Calculated properties

With r2SCAN-D4/SMD//B3LYP-D4 with no outer waters, we obtain for the aqueous conversion of [Si(C3H3O4)(OH)3] (tetrahedral, singlet, ligand bound by 1 carboxyl O, protonated at carboxyl O) to [Si(C3H2O4)(OH)2] (tetrahedral, singlet, ligand bound by 2 carboxyl O) (balanced by liquid water; ligand, in any protonation state: malonate) (remark: not checked against measurements) a standard ΔG at 25 °C of 13.7 kJ/mol.
With DFT-PBEsol, we obtain for a single Al atom adsorbed on the bare (001) surface of W2N in the tetragonal β-Mo2N structure (not reacted with the substrate) (remark: the same calculation in r2SCAN+rVV10 missed its lab check; the surface is metastable, as it has a lower form) an adsorption energy relative to the isolated gas-phase atom (positive = exothermic) of 4.51 eV.
Calculations on SiH(CH3)2 adsorbed on the Ni (111) facet with rev-vdW-DF2 yield a shortest Si–Ni bond length between adsorbate and surface of 2.25 Å, a shortest H–Ni bond length between adsorbate and surface of 1.55 Å, a carbon–silicon bond length in the adsorbate of 1.89 Å and a silicon–hydrogen bond length in the adsorbate of 1.78 Å.
Calculations on an adlayer of iPr-dad on Co/Si-terminated CoSi2(110) (1.62 nm² cell, iPr-dad: 1,4-diisopropyl-1,4-diazabutadiene) with optB88-vdW//rev-vdW-DF2 (remark: not checked against measurements; a forced packing, past saturation) yield a mean adsorption energy (per adsorbate, negative for favorable adsorption) at a surface density of 3.1 nm⁻² of -0.82 eV.
With harmonic transition-state theory on RPBE//rev-vdW-DF2, we obtain for *Zn(C2H5)2F → *Zn(C2H5)2 + *F over Ru(0001) (remark: only an estimate, as no saddle converged; a reactant or product has no intact minimum; further bonds break past the saddle) a base-10 logarithm of the forward reaction rate constant in s⁻¹ at 200 °C of 13.0, a base-10 logarithm of the forward reaction rate constant in s⁻¹ at 300 °C of 13.1 and a base-10 logarithm of the forward reaction rate constant in s⁻¹ at 400 °C of 13.1.
With optB88-vdW//r2SCAN+rVV10, we obtain for tetrakis(dimethylamido)hafnium adsorbed on a full inhibitor layer of trichloro(propyl)silane (bound by Si(nPr)Cl3 → SiC3H7* + 3 Cl*; 1.3 per nm²) on clean (110) surface of tungsten (in-plane cell area 1.48 nm²) (remark: not checked against measurements; the inhibitors move aside, over an unknown barrier) an adsorption energy of the intact molecule, negative when bound of -1.44 eV.
Calculations on RhCl(CO)2 + HI → RhHClI(CO)2 (gas phase, oxidative addition) with transition-state theory with Eckart tunneling on PBE0-D3(BJ)//ωB97X-D3(BJ) (remark: the same calculation in ωB97M-V missed its lab check on rates; in ωB97M-V at 300 °C it's limited by collisions, so only an upper bound; overstated, as the saddle lies below the reactants; may be far slower at low pressure) yield a log10(k∞/cm³ molecule⁻¹ s⁻¹) at 100 °C of -9.6, a log10(k∞/cm³ molecule⁻¹ s⁻¹) at 200 °C of -9.6, a log10(k∞/cm³ molecule⁻¹ s⁻¹) at 300 °C of -9.5 and a log10(k∞/cm³ molecule⁻¹ s⁻¹) at 400 °C of -9.6.
With DD-RSH-CAM, we obtain for Ta at the Si position (TaSi) in tetragonal GeSi3 in P-4m2 (ordered alloy, 2g site coordinated by 2 Si and 2 Ge, mean distance 2.38 Å) a r_min(Ta–Si), charge state q = +1 of 2.47 Å, a distance of the Ta atom from the lattice site, charge +1 of 0.87 Å, a r_min(Ta–Si), charge state q = 0 of 2.50 Å, a distance of the Ta atom from the lattice site, charge 0 of 0.01 Å, a r_min(Ta–Si), charge state q = -1 of 2.49 Å and a distance of the Ta atom from the lattice site, charge -1 of 0.03 Å.